DFT results

compound, space group, case, functional, remark, result, lab value
La₂CCl₂, P3̄m1, -, HISS, -, "theoretical direct gap Eg,dir 1.391 eV; directionally averaged hole effective mass (harmonic mean) 2.156 m₀", -
GaAlAs₂, R3m, -, revTPSS, -, "theoretical direct gap Eg,dir 1.157 eV", -
CSe₂, Pnma, -, LAK, -, "theoretical direct gap Eg,dir 2.381 eV", -
Bi₂Si₃O₉, P6₃/m, at a pressure of 4 GPa, GW (G₀W₀@HSE06), -, "theoretical direct gap Eg,dir 5.965 eV", -
MgCdS₂, P4̄m2, in the MgCdSe₂ lattice, r²SCAN, -, "theoretical direct gap Eg,dir 2.169 eV", -
Ta₃NbO₁₀, Cm, "(001) biaxial strain, ε = +0.8%", GW (G₀W₀@r2SCAN), -, "theoretical direct gap Eg,dir 3.174 eV", -
RbNiO₆I, P312, -, r²SCAN, -, "theoretical direct gap Eg,dir 1.677 eV", -
MgCuAlTe3, Cm, -, HSE06, -, "theoretical direct gap Eg,dir 1.824 eV; GH 19.65 GPa; Hill-averaged Young's modulus 51.56 GPa; Poisson's ratio (Hill) 0.312; polycrystalline P-wave velocity 3.934 km/s; vt (polycrystal) 2.057 km/s", -
SbN9, R-3, -, evGW0@r2SCAN, -, "theoretical direct gap Eg,dir 5.295 eV; 50th-percentile optical transition energy 8.298 eV", -
Cd5PbS3Se3, P3m1, -, r²SCAN, -, "theoretical direct gap Eg,dir 1.343 eV", -
C₈H₄Cl₂N₂, C2/c, at a pressure of 4 GPa, HSE06+D3(BJ), -, "theoretical direct gap Eg,dir 3.221 eV; directionally averaged hole effective mass (harmonic mean) 1.231 m₀", -
RbVP₂O₈, C2/m, -, r²SCAN, -, "theoretical direct gap Eg,dir 1.314 eV", -
Cu₄ZnHgSn₂Se₆Te₂, Cm, uniaxial strain ε = +3% along [010], HSE06, -, "theoretical direct gap Eg,dir 0.370 eV", -
Be₄CdTe₅, P3m1, -, PBEsol, -, "theoretical direct gap Eg,dir 1.219 eV", -
Ca₂LaPO₆, P2₁/c, -, HSE06, -, "theoretical direct gap Eg,dir 5.668 eV", -
Cs₂LiYI₆, Fm3̄m, -, B1WC, -, "theoretical direct gap Eg,dir 3.992 eV", -
SrCu₆F₈, R3̄, "+2.25% biaxial strain in (0001), no Poisson relaxation", GW (G₀W₀@PBEsol), -, "theoretical direct gap Eg,dir 1.417 eV", -
Na₂LiCoH₆, P3̄m1, -, r2SCANh, -, "theoretical direct gap Eg,dir 3.593 eV", -
ThSeF₂, Pmmn, -, HSE06, -, "theoretical direct gap Eg,dir 3.451 eV; directionally averaged hole effective mass (harmonic mean) 0.494 m₀", -
AlS, Pnnm, -, HSE06, -, "theoretical direct gap Eg,dir 2.824 eV; directionally averaged hole effective mass (harmonic mean) 0.918 m₀", -
ZnHfO3, R-3, on the lattice of ZnTiO3, HSE06, -, "theoretical direct gap Eg,dir 5.778 eV", -
C₄H₅NO₄S, P1̄, "(100) biaxial strain, ε = +2%", HSE06+D3(BJ), -, "theoretical direct gap Eg,dir 4.911 eV", -
Cu4In2Al2S6TeSe, P1, -, r²SCAN, -, "theoretical direct gap Eg,dir 0.959 eV", -
LaFCl2, R3m, -, vdW-DF, -, "theoretical direct gap Eg,dir 4.049 eV", -
SrRhO₆Br, P312, in the SrRhO₆I lattice, CAM-B3LYP, -, "theoretical direct gap Eg,dir 5.812 eV", -
C₈H₉NTe, P1̄, -, evGW0@r2SCAN, -, "theoretical direct gap Eg,dir 3.956 eV", -
HgCd₆Se₅Te₂, R3m, -, HSE06, -, "theoretical direct gap Eg,dir 0.534 eV", -
ZrSHCl, R3m, -, rev-vdW-DF2, -, "theoretical direct gap Eg,dir 2.170 eV", -
HgCl₂, P3̄m1, -, B3LYP, -, "theoretical direct gap Eg,dir 3.708 eV", HgCl2 (Pnma): band gap = 4.4 eV
SnGe₂SiO₈, Cmmm, -, HSE06@PBE, -, "theoretical direct gap Eg,dir 3.770 eV", -
LiNb₁₃O₃₃, C2/m, -, HSE06, -, "theoretical direct gap Eg,dir 3.735 eV; directionally averaged hole effective mass (harmonic mean) 7.673 m₀", -
Sn2SiGe2, R3m, -, HSE06, doubtful, "theoretical direct gap Eg,dir 0.386 eV", -